According to r²SCAN+D4, YSbS3 in P21/m has a calculated energy gap of 1.26 eV.